Simulation summary

| Formula | Symmetry | Case | Method | Remark | Result |
|---|---|---|---|---|---|
| Al(CH3) on Ir(211) | - | simulation cell of 1.09 nm² in the surface plane | optB88-vdW//rev-vdW-DF2 | not checked against measurements | adlayer formation energy per adsorbate at 9.1/nm², with bulk Al, gaseous CH4 and gaseous H2 as reference states -1.73 eV; adlayer formation energy per adsorbate at 11.0/nm², with bulk Al, gaseous CH4 and gaseous H2 as reference states -1.38 eV |
| reaction H2* → 2 H* on Si-terminated MnP-type RhSi(011) (axes b < a < c) | - | - | rev-vdW-DF2 | DFT didn't follow the whole path | d_TS(H–H) of the breaking bond 1.30 Å; abs(ν_imag) at the TS, rigid slab 751 1/cm; Bader charge on the adsorbate in the transition state (net) -0.09 e; change in forward activation energy on including zero-point energy -0.02 eV |
| gas-phase reaction HfCp(NMe2)3 + H2O → HfCp(NMe2)2(OH) + HNMe2 | - | - | CCSD(T)//PBE0-D3(BJ) | not checked against measurements | enthalpy of reaction at 298 K -56.0 kJ/mol |
| a-InGaZnO4 (low density, 5.24 g/cc) | - | Ga atom (bonded to 4 O; 3.96 Å from the defect) at interstitial H (charge -1; as H on metal; nearest metals In at 1.7 Å, Ga at 2.7 Å, Zn at 3.0 Å, Zn at 3.3 Å and Ga at 3.5 Å) | HSE06 on r²SCAN geometries | such values missed their lab check; a learned potential made the glass; usually not the lowest form at this charge | ⁷¹Ga QCC (C_Q) 17.7 MHz |
| the gas-phase ion-pair formation e⁻ + SnPhCl3 → SnPhCl2⁺ + Cl⁻ + e⁻ | - | - | r²SCAN-D4//ωB97X-D3(BJ) | not checked against measurements | thermodynamic energy threshold E_thr at 0 K 7.56 eV |
| clean NiSi(010) slab (Miller indices referred to the Pnma cell with b shortest) | - | surface Si atom (bonded to H, 4 Ni and Si; 0.1 Å above the adsorbate-free surface's top heavy atom) beside reacted trisilylamine (split into H7NSi3 (on Ni and Si), H (on Si) and H (on Ni)), adsorbate coverage of 0.89 per nm² | r²SCAN ΔSCF on r²SCAN+rVV10 geometries | its lab check passed, but had no case like this; the thin slab distorts; the surface is metastable, as it has a lower form; other products may be lower | Si 2p3/2 core-level binding energy (CLBE, Fermi-level reference, aligned to one measured peak) 99.21 eV; Si 2p3/2 binding energy shift relative to the substrate peak -0.36 eV; Si 2p3/2 core-level shift excluding final-state screening, relative to the same line of the substrate -0.46 eV; ΔBE_final(Si 2p3/2) vs. substrate peak 0.10 eV |
| the gas-phase oxidative addition Rh(acac)(CO) + CH3CH2I → Rh(C2H5)(acac)I(CO) | - | acac: acetylacetonate | r²SCAN-D4//ωB97X-D3(BJ) | the same calculation in ωB97M-V missed its lab check on activation energies; backside and radical paths weren't searched | singlet TS enthalpy relative to isolated reactants (T = 298 K) -58.2 kJ/mol |
| O-vacancy defect in a-In-Ga-Zn-O of metal composition In:Ga:Zn = 1:1:2 (atomic) | - | model 6 (162 atoms/cell) | HSE06 (relaxed in HSE06) + transition-state theory with r²SCAN prefactors | a learned potential made the glass; not checked against measurements | diffusion activation energy of the defect (charge state +2, 100–400 °C) 1.07 eV; Arrhenius pre-exponential of the diffusivity as log10(D_0 in cm²/s), q = +2, T = 100–400 °C -1.6 |
| gas-phase dissociation GaMe3(NMe3)⁺ → GaMe3⁺ + NMe3 | - | - | ωB97M-V//ωB97X-D3(BJ) | not checked against measurements | dissociation energy D_0 1.78 eV |
| bare α-Al2O3(0001) slab | - | ordered monolayer of the sulfonic acid C18H38O3S (R-SO3H → RSO3* + H*, R = octadecyl, H* on a surface anion), 3.41 molecules/nm², 2 per cell | r²SCAN+rVV10 on rev-vdW-DF2 geometries | this kind of calculation missed its lab check; such changes were mostly too negative | work function change upon coating (vacuum level shift, no band bending) -0.05 eV |
| the Σ19 (532)[-111] symmetric tilt grain boundary in fcc Au | - | - | DFT-PBEsol | not checked against measurements | ideal work of separation 1.87 J/m² |
| Cu2O(100) with 5.6×10¹⁴ cm⁻² bridging OH (copper native oxide model) | - | reaction O-[C4H12NSi]* + Hf(NMe2)4 → O-Hf(NMe2)3* + [C4H12NSi]NMe2 (Hf(NMe2)4 = tetrakis(dimethylamido)hafnium) at a full inhibitor layer of bis(dimethylamino)dimethylsilane (bound by SiMe2(NMe2)2 + H* → SiC4H12N* + C2H7N; 1.4 per nm²), lateral cell area: 1.43 nm² | r²SCAN+rVV10 | not checked against measurements; other bonds change too | adsorbed-product state energy with respect to the isolated reactants -0.26 eV; E(separated products) − E(separated reactants) -0.52 eV |
| gas-phase reaction SiMe3(NHMe) → SiMe3 + NHMe | - | - | a collision-limit estimate on PBE0-D3(BJ) | not checked against measurements | log10 of an upper bound on the high-pressure rate constant in s⁻¹ at 200 °C -25.5; log10 of an upper bound on the high-pressure rate constant in s⁻¹ at 300 °C -17.8; log10 of an upper bound on the high-pressure rate constant in s⁻¹ at 400 °C -12.4 |
| perovskite (SrTiO3)_4 containing 3 substitutional Ba at Sr positions | - | lowest arrangement found, (111) film clamped to the lattice of SrRuO3, space group Pm, pseudocubic axes a ≤ b ≤ c | DFT (LDA) | the same calculation in PBEsol on the r2SCAN+rVV10 structure missed its lab check; for one orientation of the dopants | electronic dielectric constant along a 6.51; ε^∞_bb 6.48; cc component of the high-frequency dielectric tensor ε_∞ 6.48 |
| gas-phase reaction Y(OtBu)3 → Y(OH)(OtBu)2 + Me2C=CH2 | - | - | CCSD(T)//PBE0-D3(BJ) | not checked against measurements | single-step enthalpy barrier at 298 K 280.2 kJ/mol |
| diamond cubic Si | Fd-3m, no. 227 | C-In pair (C_i–In_Si), charge 0, spin 1/2, about Cs symmetry, nucleus: Si with 4 Si at 2.33 to 2.36 Å, 3.16 Å from the atom with the most spin, mean of 2 alike | DD-PBE0 on HSE06 geometries | sensitive to the k-mesh; rough, as it's sensitive to the k-mesh; the isotropic part lacks core polarization | ²⁹Si a_iso -29.7 MHz; anisotropic ²⁹Si hyperfine constant b (A∥ = a + 2b) -4.79 MHz |
| splitting of a free AlCl3(AsH3) molecule into neutral AlCl2(AsH3) and Cl fragments | - | - | PBE0-D3(BJ)//ωB97X-D3(BJ) | not checked against measurements | bond cleavage energy at 0 K 5.03 eV |
| Ga dangling bond back-bonded to three N atoms near the SiO2/GaN(1-100) interface | - | 0.7 Å into the GaN from interface 2, total charge 0, reaction: Ga• + H2 → Ga-H + H | r²SCAN+rVV10 | one path at one site in one model; a doubtful saddle; no saddle lies above both ends; not checked against measurements | ΔE_TS vs. DB⁰ + H2(g) 1.18 eV |
| TiSi2 | Fddd, no. 70 | Ga solute, rich limits from the elemental reference phases or the onset of spontaneous vacancy formation, neglecting secondary compound phases | DFT-r2SCAN | this method missed its lab check | Ti-rich equilibrium activation enthalpy of diffusion via V_Si, with its most stable site as the zero of energy 2.19 eV; Q (V_Si mechanism, equilibrium, Si-rich, from the most stable site) 2.98 eV |
| pair of neutral Co and Cd atoms in vacuum | - | lowest-energy spin-unrestricted solution found | scalar-relativistic PBE0 | unlike r2SCAN's | 2M_S at R = 0.45 Å 1; 2M_S at R = 1.6 Å 3 |
| O-site vacancy in the amorphous phase of In2O3 | - | sample-averaged, Fermi level at the conduction band minimum (n-type limit), ½O2 reference | DFT-r2SCAN | a learned potential made the glass; not checked against measurements | min. E_f over sites (charge state +2) 1.02 eV; min. E_f over sites (charge state 0) 2.41 eV |
| C_Nb in Nb(110) (site depth 2.2 Å) | - | carbon relaxes away from the ideal site | rev-vdW-DF2 | metastable, as a structure with a displaced host atom lies over 1 eV lower | height h of C above the top atoms of the bare surface -1.25 Å; C offset from the lattice site 1.53 Å; distance from the carbon atom to its nearest niobium neighbor 2.10 Å; net charge on carbon (Bader partitioning) -1.52 e; maximum displacement of the host atoms 0.48 Å |
| cubic diamond (C) | - | O-N pair (O_C–N_C), ground-state configuration in each charge state | DFT-HSE06 | - | trace of the relaxation volume tensor for q = +1, E_F at the VBM 1.8 Å3; Ω_rel for q = +1 with E_F at the conduction-band minimum 2.7 Å3; change in formation energy per unit tensile biaxial strain in the (001) plane for charge state +1 with the Fermi level at the valence band maximum -94 meV/%; rate of change of the formation energy with uniaxial-stress tensile strain along [110], q = +1, Fermi energy at the valence band edge, lowest value over orientations -159 meV/%; max ∂E_form/∂ε for [110] uniaxial stress, tension positive, maximum taken over orientations, charge state q = +1, ε_F = VBM 66 meV/% |
| aqueous Si–Br bond cleavage in SiH3-Br by H2O with the assistance of HF | - | extra explicit waters: 3, etchant: 1 M, mechanism: associative | DLPNO-CCSD(T)/CBS//B3LYP-D4 plus ωB97M-V/SMD solvation | this method missed its lab check; no saddle was found, so a constrained structure stands in for it | G(TS1) − G(separated reactants) for Si–O formation at 25 °C 31.8 kJ/mol |
| the reaction cyclo[CH(O)CHCHCHCHCH]* → cyclo[CCHCH(O)CHCHCH]* + H* on Rh(211) | - | - | harmonic transition-state theory on r²SCAN+rVV10//rev-vdW-DF2 | the same calculation in rev-vdW-DF2 missed its lab check on barriers; the slab's lower magnetic state isn't used | log10(k_f/s⁻¹) at 200 °C 5.0; log10(k_f/s⁻¹) at 300 °C 6.5; log10(k_f/s⁻¹) at 400 °C 7.5; lg(k_rev/s⁻¹) at 300 °C, site-normalised, unit coverages 6.2 |
| N substituting for the Si atom at a dangling-bond site (three C back bonds) near the interface between SiO2 and the polar faces of 4H-SiC | - | 0.8 Å inside 4H-SiC from interface 1, SiO2/4H-SiC on the (0001) Si face | DFT-HSE06 | one site in one model | integrated spin density in charge state +2 0.00 Bohr magnetons; nearest-neighbour distance of the N atom (N–C), q = +2 1.474 Å; IAO charge of the N atom, charge state +2 0.10 e |
| rutile TiO2 supercell (8 formula units) containing 1 oxygen vacancy and 2 Al substituting for Ti | - | min-energy config. found, (100) film, +1% biaxial strain, SG P1, ideal rutile axes, monodomain, 0 K, const. strain | r²SCAN+rVV10 with PBEsol's Born charges and ε∞ | this method missed its lab check; undoped rutile TiO2 comes out much too soft | avg. static dielectric constant κ 45.2; static relative permittivity along the film normal 28.5; static dielectric tensor component ε_aa 28.6; static ε_r along b 30.0; static relative permittivity along the c axis 76.9 |
| gas-phase dissociative electron attachment e⁻ + GaCl(NEtMe) → GaCl + NEtMe⁻ | - | - | B2GP-PLYP-D3(BJ)//ωB97X-D3(BJ) | not checked against measurements | thermodynamic energy threshold E_thr at 0 K 0.34 eV |
| amorphous MgSiO3 | - | reaction Si-O + HF → Si-F + H-O of one molecule with one Si-O bond, at one 1.61 Å bond picked as typical, with the attacked Si bonded to 4 O, and the leaving O to 2 Si and 1 Mg at angles of 126° and 130° to the bond | r²SCAN+rVV10 | not checked against measurements; a learned potential made the glass; other bonds change too; the search is unsure in glasses with a metal | insertion energy of the intact molecule from the gas phase to a site beside the bond in the empty glass -0.26 eV |
| amorphous In-Ga oxide (In:Ga = 1:1) | - | O atom (bonded to 2 In and 2 Ga; 3.25 Å from the defect) at an O vacancy holding two H (charge +2; as one H on metal and a hydroxyl; the missing O was bonded to 1 In and 2 Ga; nearest metals In at 2.0 Å, Ga at 2.2 Å, Ga at 2.2 Å, Ga at 3.2 Å and In at 3.3 Å) | DFT-r2SCAN | such values missed their lab check; a learned potential made the glass; the structure isn't a minimum in HSE06 | C_Q(¹⁷O) -1.84 MHz; EFG tensor asymmetry 0.79 |
| the Ti adatom on Al-terminated D022 Al3Ti(103) | - | ideal cut, lowest-energy termination | RPBE | the same calculation in r2SCAN missed its lab check on pure metals' adatoms; its lowest form is Ti on Al's site plus Al adatom; a lower path may exist; uses lower magnetic states in which it wasn't relaxed; this ideal face wouldn't be stable in equilibrium | migration energy perpendicular to [010] 1.77 eV; sum of formation and migration energies for diffusion across [010], stoichiometric composition at 300 °C 2.64 eV; migration barrier across [010] relative to the lowest metastable state on the path 1.27 eV |
| amorphous In-Ga oxide (In:Ga = 3:1) | - | In atom (bonded to 6 O at 2.10 to 2.31 Å), defect-free, quenched sample 1 | DFT-r2SCAN | such values missed their lab check, which had only other elements; a learned potential made the glass | C_Q (e²qQ/h) of ¹¹⁵In -174 MHz; EFG tensor asymmetry 0.69 |